DFT results

| Crystal | Case | Method | Remark | Peak cross-section of the O K-edge absorption (1st of 3 peaks) [Mb] | Peak cross-section of the O K-edge absorption (2nd of 3 peaks) [Mb] | Peak cross-section of the O K-edge absorption (3rd of 3 peaks) [Mb] |
|---|---|---|---|---|---|---|
| low-density amorphous InGaZnO4 (5.24 g/cm³) | O atom (neighbours Ga at 1.89 Å (which has 4 O), In at 2.12 Å (3 O), In at 2.15 Å (5 O); 3.39 Å from the defect) at an O vacancy (charge 0; the missing O was bonded to 2 In and 2 Zn; nearest metals In at 1.5 Å, Zn at 2.3 Å, In at 2.3 Å, Zn at 3.3 Å and Ga at 3.4 Å), broadened by 1 eV, energy scale aligned to the experimental peak of ZnO | LAK with a full core hole on r2SCAN geometries | not checked against measurements; a learned potential made the glass | 0.78 | 0.97 | 0.44 |